Q³ α-cristobalite SiO₂(101) surface (4.9 SiOH nm⁻²), band of the antisymmetric Si-O stretch of OH bonded to Si (one mode per cell) at the reacting site before the step Si-O-H* + HfCl4 → Si-O-HfCl3* + HCl (earlier: SiCl4 binds at O-H and loses Cl as HCl, then H2O replaces the grafted group's Cl with OH, releasing HCl (three times)), 1.6 nm² per periodic cell by rev-vdW-DF2 (remark: not checked against measurements) → integrated IR absorption intensity per cell, polarised along the surface normal 46 km/mol
clean (2 × 1) Si(001) surface, band of the Si-H stretch of SiH3 bonded to C (the higher in wavenumber of 2 such; one mode per cell) at the reacting site after the step SiH4(g) → SiH3* + H* (at the two atoms of one dimer (bare Si and bare C)), 2.4 nm² per periodic cell by GGA-PBEsol (remark: not checked against measurements; another conformer than in r2SCAN+rVV10; the product may have lower forms) → integrated IR absorption intensity per cell, polarised along the surface normal 17 km/mol
amorphous InGaZnO₄ surface model (OH coverage = 6.9 nm⁻²), band of the Ga-O stretch of O bonded to Ga and Si (one mode per cell) at the reacting site before the step O-SiH2(NEt2)* + H2O → O-SiH2(OH)* + HNEt2 (earlier: SiH2(NEt2)2 binds at O-H and loses NEt2 as HNEt2), 1.2 nm² per periodic cell by r2SCAN+rVV10 (remark: not checked against measurements; one small patch, and a learned potential made the glass) → integrated IR absorption intensity per cell, polarised along the surface normal 12 km/mol
adsorbate-free Mo(110), band of the symmetric Mo-F stretch of F bonded to three Mo (one mode per cell) at the reacting site after the step WF6 → WF5* + F*, 1.1 nm² per periodic cell by GGA-PBEsol (remark: not checked against measurements; the product may have lower forms) → integrated IR absorption intensity per cell, polarised along the surface normal 1.8 km/mol
β-Si3N4(0001) with 6.0 NH2 and 6.0 NH per nm², band of the scissor of NH2 bonded to Hf and Si (mixed with the scissor of NH2 bonded to Hf; 3 modes per cell) at the reacting site after the step N-HfCl2(NH2)* + NH3 → N-HfCl(NH2)2* + HCl (earlier: HfCl4 binds at N-H and loses Cl as HCl, then NH3 replaces the grafted group's Cl with NH2, releasing HCl), 1.5 nm² cell by GGA-PBEsol (remark: not checked against measurements; the product may have lower forms; rough, from few k-points) → IR intensity per cell summed over both in-plane directions 24 km/mol
Ru(0001) with hcp-site O at one-quarter-monolayer coverage in a (2×2) arrangement, band of the C-C stretch of CH bonded to two C and Ru (mixed with the bend of CH bonded to two C and Ru; skeletal bend at Ru bonded to two C and 9 Ru; the 4th highest in wavenumber of 4 such; one mode per cell) at the reacting site after the step RuCp2 → Ru(C5H5)* + C5H5*, 1.0 nm² per periodic cell by r2SCAN+rVV10 (remark: not checked against measurements; the product may have lower forms) → integrated IR absorption intensity per cell, polarised along the surface normal 0.1 km/mol
hydroxylated m-HfO₂(1̄11) with 2.3 terminal and 2.3 bridging OH groups per nm², band of the bend of OH bonded to two Hf (mixed with the Hf-O stretch of OH bonded to two Hf; the 4th highest in wavenumber of 4 such; one mode per cell) at the reacting site after the step O-HfCl3* + H2O → O-HfCl2(OH)* + HCl (earlier: HfCl4 binds at O-H and loses Cl as HCl), 1.3 nm² per periodic cell by r2SCAN+rVV10 (remark: not checked against measurements; the product may have lower forms) → integrated IR absorption intensity per cell, polarised along the surface normal 13 km/mol
hydroxylated α-Al2O3(0001), with 15.3 bridging OH per nm², band of the O-H stretch of weakly hydrogen-bonded OH bonded to two Al (the lower in wavenumber of 2 such; 2 modes per cell) at the reacting site after the step Ru(chd)(CO)3 → Ru(chd)(CO)2* + CO (chd = 1,3-cyclohexadiene), 1.4 nm² cell by GGA-PBEsol (remark: not checked against measurements; the product may have lower forms) → integrated IR absorption intensity per cell, polarised along the surface normal 170 km/mol
(2×2)-O/Ir(111), 0.25 ML in fcc hollow sites, band of the C-C stretch of CH bonded to two C and Ru (mixed with the bend of CH bonded to two C and Ru; the 4th highest in wavenumber of 4 such; one mode per cell) at the reacting site after the step Ru(EtCp)2 → C14H17Ru* + H* (Ru(EtCp)2 dissociates at a C-H bond of an ethyl's CH3), 1.0 nm² per periodic cell by GGA-PBEsol (remark: not checked against measurements; the product may have lower forms) → integrated IR absorption intensity per cell, polarised along the surface normal 1.4 km/mol